DFT results

[r²SCAN] Na2InGaS4 (I-4): elastic constant C44 = 20.58 GPa, highest phonon frequency at q = 0 for the cell used in the calculation = 364.4 cm^-1, Poisson's ratio from the Hill-averaged bulk and shear moduli = 0.349, longitudinal sound speed in the polycrystalline material = 4.053 km/s, polycrystalline shear wave velocity = 1.951 km/s, θ_D from elastic constants = 224.4 K
[r²SCAN] monoclinic La3PdZn(1 0 0) slab (C2/m, No. 12), 8.2 Å thick: E_vac − E_F = 2.69 eV
[r²SCAN] monoclinic Mo2V7 (C2/m, No. 12): shortest interatomic distance = 2.570 Å
[r2SCAN+SOC] monoclinic Ge3Si5Ta2Ti6 (Pm, No. 6), zirconium atom occupying a tantalum lattice site (next to 3 Ge, 5 Si, 2 Ta and 2 Ti), 1 of 4 replaced: average DOS within approximately ±0.4 eV of the Fermi level = 0.528 states/eV per atom
[GGA-PBEsol] trigonal Si3Y4Zr (P-31m, No. 162), niobium atom occupying a zirconium lattice site, 1 of 4 replaced: average DOS within approximately ±0.4 eV of the Fermi level = 0.769 states/eV per atom
[r²SCAN] orthorhombic PdPtRhSn (Pmmm, No. 47), neutral platinum-on-rhodium antisite, 32-atom cell, μ_i = μ_i(pure element): defect formation enthalpy ΔH_f = -0.29 eV
[GGA-PBEsol] tetragonal Al3Fe4Si (P4/mmm, No. 123), lead atom occupying an aluminum lattice site (14-fold site), 1 of 12 replaced: length of lattice vector a = 2.825 Å, c = 11.45 Å, doped-site bond distance d_avg, averaged over the 14 nearest neighbours = 2.696 Å, relative change in mean atomic volume = 2.598 %
[DFT-LDA] Sr2PbS3 (C2/c): heat of formation = -1.75 eV/atom
[DFT-LDA] rhombohedral Ni9TiYZr (R3m, No. 160): average DOS within approximately ±0.4 eV of the Fermi level = 1.097 states/eV per atom
[MACE-MPA-0 (machine-learned potential)] V5MoFe4 (P4/mmm): volume per atom = 12.6 Å³ per atom
[AM05] tetragonal Al4Co (I4/mmm, No. 139), neutral vacant aluminum site (13-fold site), 25-atom simulation cell: average DOS within approximately ±0.4 eV of the Fermi level = 0.461 states/eV per atom
[HSE] hexagonal Al3CoSc2(10-10) slab (P63/mmc, No. 194), 4.5 Å thick: calculated E_g = 0.00 eV
[rev-vdW-DF2] tetragonal Ca4PSn (P4/mmm, No. 123), neutral vacant phosphorus site, 24-atom simulation cell: average DOS within approximately ±0.4 eV of the Fermi level = 0.468 states/eV per atom
[DFT-LDA] tetragonal GaNiZr4(1 0 0) slab (I422, No. 97), 13.3 Å thick: E_vac − E_F = 3.37 eV
[GGA-PBEsol] orthorhombic GeNi6Rh8Sn (Cmmm, No. 65): average DOS within approximately ±0.4 eV of the Fermi level = 1.414 states/eV per atom, near-E_F spin polarization = -5.83 %, isotropic shear modulus μ (Hill approximation) = 89.57 GPa, Young's modulus E in the Hill approximation = 238.6 GPa, highest phonon frequency at q = 0 for the cell used in the calculation = 282.9 cm^-1, highest spin moment of any atom = 0.447 μB
[GGA-PBEsol] tetragonal NpRu2Si2(1 0 0) slab (I4/mmm, No. 139), 8.2 Å thick: average DOS within approximately ±0.2 eV of the Fermi level = 2.088 states/eV per atom, near-E_F spin polarization = 72.42 %
[BEEF-vdW] triclinic Ge3Sb2SeTe5 (P1, No. 1), aluminum atom occupying a germanium lattice site (site 2 of 3), 1 of 9 replaced (remark: doubtful: it includes the strain energy of another functional's geometry): ΔE_sub = -0.13 eV
[r2SCAN+D3(BJ)] trigonal Br3ClH2Sc2 (P3m1, No. 156), neutral vacant scandium site (site 1 of 2), 32-atom simulation cell: net spin magnetization integrated over the cell = 1 μB, highest spin moment of any atom = 0.400 μB
[HSE] trigonal Ba2BrH3 (P-3m1, No. 164), sulfur atom occupying a bromine lattice site, 1 of 9 replaced (remark: doubtful: the k-mesh, or the interpolation on it, may be too coarse): calculated maximum gap around the Fermi energy = 2.725 eV, net spin magnetization integrated over the cell = 1 μB, highest spin moment of any atom = 0.039 μB
[DFT-LDA] Pd2Sn3 (P63/mmc), (0001) surface, 13.0 Å film (remark: doubtful): average DOS within approximately ±0.2 eV of the Fermi level = 0.443 states/eV per atom
[GGA-PBEsol] VTi3C3N (R3m), neutral C-on-N antisite, 32-atom cell, from the pure elements: defect formation enthalpy ΔH_f = 1.95 eV
[BEEF-vdW] hexagonal Cu2GaZr (P63/mmc, No. 194), titanium atom occupying a zirconium lattice site, 1 of 8 replaced: ΔE_sub = 0.61 eV
[PET-OMat-S (machine-learned potential)] tetragonal FeScSi (P4/nmm, No. 129), neutral scandium self-interstitial, 24-atom cell, μ_i = μ_i(pure element): defect formation enthalpy ΔH_f = 2.51 eV
[r²SCAN] monoclinic S4Se2TaW2 (Cm, No. 8), two-dimensional crystal, 2L: average DOS within approximately ±0.2 eV of the Fermi level = 0.331 states/eV per atom